| crystal | symmetry | case | method | remark | result |
|---|---|---|---|---|---|
| amorphous InGaZnO4 generated with a cooling rate of 270 K/ps | - | Zn atom (with a share of the trapped electrons; neighbours O at 2.06, 2.10 and 2.24 Å; nearest metal Zn at 2.57 Å; 1.67 Å from the defect) at an O vacancy (charge 0; the missing O was bonded to 1 In and 2 Zn; nearest metals Zn at 1.7 Å, Zn at 1.7 Å, In at 2.5 Å, Ga at 3.6 Å and Zn at 3.6 Å) | HSE06 on r²SCAN geometries | such values missed their lab check; a learned potential made the glass | ⁶⁷Zn NMR quadrupolar coupling parameter C_Q 19.8 MHz; asymmetry parameter of the nuclear quadrupole interaction 0.81 |
| gaseous [LiH]2 | - | name: lithium hydride dimer | binary-encounter-Bethe (BEB) theory on Hartree-Fock orbitals with an ωB97M-V threshold | not checked against measurements | total cross section for ionization by electron impact at 10 eV 0.579 Å²; total cross section for ionization by electron impact at 12 eV 1.60 Å²; total cross section for ionization by electron impact at 15 eV 2.90 Å²; total cross section for ionization by electron impact at 20 eV 4.27 Å²; total cross section for ionization by electron impact at 30 eV 5.38 Å²; total cross section for ionization by electron impact at 50 eV 5.54 Å² |
| Cu2O(100) model of the Cu native oxide, with 5.6 bridging OH sites per nm² | - | reaction CoCp2 → Co(C5H5)* + C5H5* (CoCp2 = bis(cyclopentadienyl)cobalt), supercell area 1.43 nm², p_gas = 10 Pa | transition-state theory on rev-vdW-DF2//r²SCAN+rVV10 | this method missed its lab check on sticking probabilities; a higher saddle may lie on the way; a lower path may exist; a spin crossing wasn't calculated; its electronic state is in doubt; the product can fall back, so it assumes a further step that takes 1 s; with estimated vibrations | log10 of the net rate per site in s⁻¹ at 150 °C, ignoring competing reactions -27.1; log10 of the net rate per site in s⁻¹ at 250 °C, ignoring competing reactions -24.6; log10 of the net rate per site in s⁻¹ at 350 °C, ignoring competing reactions -22.9; log10 of the net rate per site in s⁻¹ at 450 °C, ignoring competing reactions -21.7 |
| SiMe3F adsorbed on hydroxylated monoclinic ZrO2(-111), with 4.5 bridging OH per nm² | - | coverage 0.75 per nm², reacted: split into SiC3H9 (on O) and F (on Zr), 1 Si-F bond opened | RPBE-D3//r²SCAN+rVV10 | not checked against measurements; other products may be lower | energy of reactive adsorption from the gas phase, negative for exothermic adsorption -1.19 eV |
| the transition state for diffusion of B into the Ru(0001) surface | - | 1.7 B atoms/nm², between its most stable site up to 2.15 Å deep and that 2.15 to 4.3 Å deep | rev-vdW-DF2 | - | maximum atomic displacement d_max in the host 0.30 angstrom; elastic energy of the host crystal 2.25 eV |
| bimolecular gas-phase exchange MoF6 + Zn(C2H5)2 → Mo(C2H5)F5 + Zn(C2H5)F | - | - | transition-state theory with Eckart tunneling on ωB97M-V//ωB97X-D3(BJ) | not checked against measurements | log10 of the fraction of collisions leading to reaction at 100 °C (high-pressure limit) -11.3; log10 of the fraction of collisions leading to reaction at 200 °C (high-pressure limit) -10.2; log10 of the fraction of collisions leading to reaction at 300 °C (high-pressure limit) -9.4; log10 of the fraction of collisions leading to reaction at 400 °C (high-pressure limit) -8.9 |
| CH3NC(CH3)NCH adsorbed on Co/Si-terminated CoSi(100) | - | - | optB88-vdW//rev-vdW-DF2 | the same calculation in rev-vdW-DF2 missed its lab check | reaction energy to form it from the gases CH4, NH3 and H2 3.62 eV |
| amorphous phase of In-Ga-Zn-O with 2:1:1 cation stoichiometry | - | O atom (bonded to 3 In and 1 Ga; 2.94 Å from the defect) at an O vacancy (charge 0; the missing O was bonded to 2 In and 1 Ga; nearest metals In at 1.6 Å, In at 1.8 Å, In at 2.7 Å, Ga at 2.8 Å and Ga at 3.4 Å) | r2SCAN meta-GGA | not checked against measurements; a learned potential made the glass; with the core hole its sign may differ | initial-state ΔBE(O 1s) vs. the O mean in the defect-free film 0.19 eV; initial-state O 1s core-level shift (CLS) from the same atom's binding energy in the pristine structure 0.37 eV |
| CF2 adsorbed on bare Si0.5Ge0.5(100), with buckled dimers (p(2×2)) | - | coverage 0.82 per nm², intact | r²SCAN+rVV10 | this method missed its lab check; one random arrangement of the alloy | ΔE_ads (negative means binding) -2.20 eV |
| perovskite SrTiO3 with 1 Ti replaced by Al and 1 O by F in a supercell of 4 formula units | - | most stable configuration found, fully relaxed, P4 symmetry, pseudocubic a ≤ b ≤ c | DFT-LDA | not checked against measurements | lattice parameter a 3.810 angstrom; b 3.810 angstrom; lattice parameter c 3.876 angstrom; formula unit volume Vfu 56.28 Å^3; mean interoctahedral B–X–B bond angle 173.5 degrees |
| ruthenium monoaluminide (RuAl) | Pm-3m, cubic | one N atom captured by the Al monovacancy | PBEsol on rescaled r²SCAN geometries | not checked against measurements; the lone vacancy reconstructs, with one Ru atom moved from its own site to a site of Al | common logarithm of the vacancy content per matrix atom that puts half of the N in N–vacancy complexes at 100 °C -8.5; common logarithm of the vacancy content per matrix atom that puts half of the N in N–vacancy complexes at 400 °C -4.8; common logarithm of the vacancy content per matrix atom that puts half of the N in N–vacancy complexes at 800 °C -3.1 |
| amorphous phase of In-Ga-Zn-O with 1:1:4 cation stoichiometry | - | Zn atom (bonded to 4 O; to 5 O without the defect; 2.57 Å from the defect) at an O vacancy (charge 0; the missing O was bonded to 1 In, 1 Ga and 2 Zn; nearest metals Ga at 1.6 Å, Zn at 1.7 Å, In at 2.4 Å, Zn at 2.6 Å and Zn at 3.3 Å) | HSE06 on r²SCAN geometries | such values missed their lab check; a learned potential made the glass | ⁶⁷Zn NMR quadrupolar coupling parameter C_Q -19.0 MHz |
| gaseous WCl5(OMe2)⁻ | - | triplet, anion of: pentachloro(dimethyl ether)tungsten | ωB97X-D3(BJ) | - | length of the shortest bond between central W and ligand Cl 2.285 angstrom; longest W–Cl distance from the central atom to a ligand 2.404 angstrom; d(W–O) 2.231 angstrom; smallest ∠(Cl–W–Cl) 88 degrees; widest Cl–W–Cl angle 175 degrees; minimum bond angle θ(Cl–W–O) 81 degrees |
| (10-10) face of beta-Si3N4 carrying 4.5 NH2 and 4.5 NH groups per square nanometer | - | etch step (*N)3Si(NH2) + HF(g) + HF(g) → (*N)2SiF(NH2) + *NH + HF(g) (HF breaking the Si-N back bond, with a second HF as the proton's relay), computational cell spanning 1.32 nm² in the surface plane | HSE06-D3(BJ)//r²SCAN+rVV10 with a CCSD(T) cluster correction | r2SCAN+rVV10 missed its lab check on barriers; a higher saddle may lie on the way; a lower adsorbed state, with the proton already passed, may exist; a lower path may exist; a proton is already shared or passed in the adsorbed state; the saddle covers only a later part of the step | barrier height ΔE‡ above the adsorbed pre-reaction complex 2.07 eV |
| non-polar orthorhombic (Pbcn) HfO2 | - | clamped to the polar phase's (001) plane at +1% biaxial strain, in its own lowest orientation | r²SCAN+rVV10 | - | V/N_cation 37.28 Å^3; average biaxial film stress σf (compressive negative) 8.5 GPa |
| gas-phase MnOBr fragmenting into MnBr and atomic oxygen | - | - | B2GP-PLYP-D3(BJ)//ωB97X-D3(BJ) | not checked against measurements | BDE at 0 K 3.76 eV |
| a shorted capacitor of tetragonal (P4mm) BaTiO3 (001) between Pt(001) electrodes | - | 17 cation planes thick, ending in TiO2, fcc Pt strained to fit the film, abrupt single-domain model, planes counted from the interface that the polarization points away from | r²SCAN+rVV10 | not checked against measurements | layer-resolved out-of-plane cation–anion polar shift (cation layer 7) 0.11 angstrom; layer-resolved out-of-plane cation–anion polar shift (cation layer 8) 0.09 angstrom; layer-resolved out-of-plane cation–anion polar shift (cation layer 9) 0.11 angstrom; layer-resolved out-of-plane cation–anion polar shift (cation layer 10) 0.09 angstrom; layer-resolved out-of-plane cation–anion polar shift (cation layer 11) 0.11 angstrom; layer-resolved out-of-plane cation–anion polar shift (cation layer 12) 0.08 angstrom |
| H-terminated Si(111) | - | reaction SiHCl(g) + H* → SiH2Cl* (insertion in a surface bond) at a surface Si atom, calculated in a cell of 1.15 square nanometers | HSE06-D3(BJ)//r²SCAN+rVV10 with a ωB97M-V cluster correction | not checked against measurements | reactant Ead (negative for exothermic adsorption) -0.54 eV; reaction energy ΔEr with respect to the isolated reactants -2.34 eV |
| acac loss from adsorbed Ir(C2H4)(acac), giving Ir(C2H4)* + acac*, on Ir(111) | - | acac: acetylacetonate | rev-vdW-DF2 | this method missed its lab check; no saddle, and the path may rise further | energy barrier of the proposed pathway from the adsorbed reactant 0.54 eV |
| wolfram (W) | Im-3m, cubic | P randomly substituted for W, N_defects/N_sites = 12.0/100 | DFT (PBEsol) | - | density ρ 18.1 g/cm3; ΔV/V0 vs. the defect-free crystal with equal site count (uncertainty ≥ 0.5 percentage points) -2.5 % |
| amorphous indium zinc oxide with an atomic In:Zn ratio of 1:2 | - | O vacancy (charge +1; the missing O was bonded to 2 In and 2 Zn; nearest metals In at 2.0 Å, Zn at 2.1 Å, In at 2.2 Å, Zn at 2.9 Å and Zn at 3.5 Å) | LAK on r²SCAN geometries | not checked against measurements; a learned potential made the glass; it may ionize in a larger cell; this form is never the stable one in HSE06 | standard deviation of the complete electron paramagnetic resonance line shape from hyperfine coupling to indium, gallium and hydrogen nuclei 152.1 mT; standard deviation of the full EPR spectrum due to In, Ga and H hyperfine splittings excluding the largest-contributing nucleus 90.2 mT; effective fraction of the ~160-atom cell over which the spin is delocalised (participation ratio) 0.113 |
| ZB AlN:Ti,C (4.17% of cations replaced by Ti, 4.17% of anions by C) | - | stress-free, Al46Ti2C2N46 SQS supercell, one configuration | r²SCAN+rVV10 | - | effective CN of Al 4.0; average bond distance of Al to its bonded neighbors 1.896 angstrom; effective CN of Ti 4.0; average bond distance of Ti to its bonded neighbors 1.938 angstrom; effective CN of C 4.0; average bond distance of C to its bonded neighbors 1.933 angstrom |
| 2H-aluminium nitride | - | point defect Ba_Al | HSE06 hybrid DFT | this charge state isn't settled | nearest-neighbour distance dNN of Ba (neighbour: N), charge +3 2.36 angstrom; Ba dopant offset from the lattice site at q = +3 0.02 angstrom |
| gas-phase dissociative ionization e⁻ + Ga(OiPr)2 → Ga(OiPr) + OiPr⁺ (rearranged) + 2 e⁻ | - | - | B2GP-PLYP-D3(BJ)//ωB97X-D3(BJ) | not checked against measurements | 0 K thermochemical threshold energy 7.27 eV |